Simulation summary

We ran r²SCAN on CrMnCoGe in F-43m and found that its R(450 nm) is 50 %, its R(550 nm) is 57 %, its R(633 nm) is 54 % and its R(650 nm) is 54 %.

We ran r²SCAN on monoclinic Ca-Ag-Al compound Ca3AgAl3 in C2/m, No. 12 and found that its R(450 nm) is 55 %, its R(550 nm) is 61 %, its R(633 nm) is 61 % and its R(650 nm) is 62 %.

We ran r²SCAN on hexagonal Ba-Sr-Rh-Sn compound BaSrRh4Sn2 in P-6m2, No. 187 and found that its R(450 nm) is 48 %, its R(550 nm) is 46 %, its R(633 nm) is 50 % and its R(650 nm) is 52 %.

When RbZn2F6 in P-31m is calculated with r²SCAN, the R(450 nm) is 6 %, the R(550 nm) is 24 %, the R(633 nm) is 11 % and the R(650 nm) is 14 %.

When hexagonal lanthanum zinc silicide La2Zn6Si3 in P-62m, No. 189 is calculated with r²SCAN, the R(450 nm) is 57 %, the R(550 nm) is 61 %, the R(633 nm) is 57 % and the R(650 nm) is 57 %.

We ran r²SCAN on trigonal Sr-La-Al compound SrLa3Al8 in P3m1, No. 156 and found that its R(450 nm) is 63 %, its R(550 nm) is 62 %, its R(633 nm) is 61 % and its R(650 nm) is 61 %.

When tetragonal calcium rhodium gallium silicide CaRh2GaSi in P4/nmm, No. 129 is calculated with r²SCAN, the R(450 nm) is 51 %, the R(550 nm) is 56 %, the R(633 nm) is 63 % and the R(650 nm) is 64 %.

We ran r²SCAN on tetragonal titanium gallium aluminum germanide Ti4Ga2AlGe5 in I-4m2, No. 119 and found that its R(450 nm) is 49 %, its R(550 nm) is 53 %, its R(633 nm) is 52 % and its R(650 nm) is 52 %.